Within r2SCAN meta-GGA, InAlP$_{2}$ in space group P-4m2 doped to 3.4×10²⁰ cm⁻³ with Si on the P sublattice (1.56% of sites) (ordered-alloy model without spin-orbit coupling, periodic arrangement of neutral dopant atoms, undoped bulk r2SCAN cell dimensions) (remark: not checked against measurements) is found to have an energy of the conduction valley at 0.21 along Γ→Z above the CBM, undoped host of 0.133 eV, a change in the conduction valley energy at 0.21 of the Γ→Z path relative to the band edge due to doping of 0.002 eV, an E$_{R}$ − E$_{c}$ in the undoped host of 0.264 eV and a variation with doping of E$_{c}$,R − E$_{CBM}$ of 0.002 eV. Within LAK on r²SCAN geometries, Si-doped InAlP$_{2}$ (P-4m2, 3.12% of Al sites substituted, 3.4×10²⁰ cm⁻³) (ordered-alloy model without spin-orbit coupling, periodic arrangement of neutral dopant atoms, undoped bulk r2SCAN cell dimensions) (remark: not checked against measurements) is found to have an energy of the conduction valley at 0.21 along Γ→Z above the CBM, undoped host of 0.137 eV, a change in the conduction valley energy at 0.21 of the Γ→Z path relative to the band edge due to doping of -0.052 eV, an E$_{R}$ − E$_{c}$ in the undoped host of 0.323 eV and a variation with doping of E$_{c}$,R − E$_{CBM}$ of -0.007 eV.